Computed values

HfCl4 adsorbed on bare TiN(100), coverage 0.86 per nm², intact; vdW-DF2; shortest Hf-N bond length between adsorbate and surface 2.04 angstrom